YPaPt4 (I4mm)
functional: DFT-r2SCAN
r2SCAN resistivity of a square wire of width 8 nm at 300 K: 20.0 micro-ohm cm

IrSrGe₂ (No. 63)
functional: DFT-r2SCAN
r2SCAN resistivity of a square wire of width 8 nm at 300 K: 34.3 micro-ohm cm

B2 GaNi (No. 221)
functional: DFT-r2SCAN
r2SCAN resistivity of a square wire of width 8 nm at 300 K: 21.6 micro-ohm cm

Nb₃B₄ (No. 71)
functional: DFT-r2SCAN
r2SCAN resistivity of a square wire of width 8 nm at 300 K: 18.5 micro-ohm cm

Zr₂Si₂AsTe (No. 129)
functional: DFT-r2SCAN
r2SCAN resistivity of a square wire of width 8 nm at 300 K: 42.9 micro-ohm cm

Lu₂PS (No. 141)
functional: DFT-r2SCAN
r2SCAN resistivity of a square wire of width 8 nm at 300 K: 25.8 micro-ohm cm

CuAcSb₂ (No. 129)
functional: DFT-r2SCAN
r2SCAN resistivity of a square wire of width 8 nm at 300 K: 66.8 micro-ohm cm

CdAu₃ (No. 139)
functional: DFT-r2SCAN
r2SCAN resistivity of a square wire of width 8 nm at 300 K: 15.4 micro-ohm cm

Lu3Ru3GeAs2 (P-62m)
functional: DFT-r2SCAN
r2SCAN resistivity of a square wire of width 8 nm at 300 K: 6.5 micro-ohm cm

ZrNbB4 (P6/mmm)
functional: DFT-r2SCAN
r2SCAN resistivity of a square wire of width 8 nm at 300 K: 16.6 micro-ohm cm

PtRh₃P₂ (No. 115)
functional: DFT-r2SCAN
r2SCAN resistivity of a square wire of width 8 nm at 300 K: 24.9 micro-ohm cm

PtKAs (No. 198)
functional: DFT-r2SCAN
r2SCAN resistivity of a square wire of width 8 nm at 300 K: 75.6 micro-ohm cm

Li2MgPt (F-43m)
functional: DFT-r2SCAN
r2SCAN resistivity of a square wire of width 8 nm at 300 K: 29.1 micro-ohm cm

CuTe (R-3m)
functional: DFT-r2SCAN
r2SCAN resistivity of a square wire of width 8 nm at 300 K: 30.5 micro-ohm cm

IrBaAs (No. 198)
functional: DFT-r2SCAN
r2SCAN resistivity of a square wire of width 8 nm at 300 K: 92.2 micro-ohm cm

Cu₂ScSi₂ (No. 139)
functional: DFT-r2SCAN
r2SCAN resistivity of a square wire of width 8 nm at 300 K: 34.1 micro-ohm cm

HfGeS (No. 129)
functional: DFT-r2SCAN
r2SCAN resistivity of a square wire of width 8 nm at 300 K: 54.6 micro-ohm cm

PdLi₂Sb (No. 216)
functional: DFT-r2SCAN
r2SCAN resistivity of a square wire of width 8 nm at 300 K: 26.5 micro-ohm cm

CuNiCaP₂ (No. 119)
functional: DFT-r2SCAN
r2SCAN resistivity of a square wire of width 8 nm at 300 K: 31.7 micro-ohm cm

CuSrSb (No. 187)
functional: DFT-r2SCAN
r2SCAN resistivity of a square wire of width 8 nm at 300 K: 120.7 micro-ohm cm

Li2PtSi (F-43m)
functional: DFT-r2SCAN
r2SCAN resistivity of a square wire of width 8 nm at 300 K: 20.6 micro-ohm cm

Pt₂AcSrSb₂ (No. 164)
functional: DFT-r2SCAN
r2SCAN resistivity of a square wire of width 8 nm at 300 K: 31.9 micro-ohm cm

Bi₂Th (No. 129)
functional: DFT-r2SCAN
r2SCAN resistivity of a square wire of width 8 nm at 300 K: 42.0 micro-ohm cm

D022 Ga₃Ta
functional: DFT-r2SCAN
r2SCAN resistivity of a square wire of width 8 nm at 300 K: 67.8 micro-ohm cm

L10 CdPt
functional: DFT-r2SCAN
r2SCAN resistivity of a square wire of width 8 nm at 300 K: 14.8 micro-ohm cm

La₂CaSi₂Te₂ (No. 166)
functional: DFT-r2SCAN
r2SCAN resistivity of a square wire of width 8 nm at 300 K: 52.5 micro-ohm cm

Al₅NiSc (No. 123)
functional: DFT-r2SCAN
r2SCAN resistivity of a square wire of width 8 nm at 300 K: 20.4 micro-ohm cm

LuThB4 (P6/mmm)
functional: DFT-r2SCAN
r2SCAN resistivity of a square wire of width 8 nm at 300 K: 40.0 micro-ohm cm

In₃Mg (No. 221)
functional: DFT-r2SCAN
r2SCAN resistivity of a square wire of width 8 nm at 300 K: 20.4 micro-ohm cm

Zn₂Pt₂Ca (No. 139)
functional: DFT-r2SCAN
r2SCAN resistivity of a square wire of width 8 nm at 300 K: 20.5 micro-ohm cm

AuPdLi₂ (No. 139)
functional: DFT-r2SCAN
r2SCAN resistivity of a square wire of width 8 nm at 300 K: 13.9 micro-ohm cm

Al₄Ni₂Li (No. 123)
functional: DFT-r2SCAN
r2SCAN resistivity of a square wire of width 8 nm at 300 K: 15.5 micro-ohm cm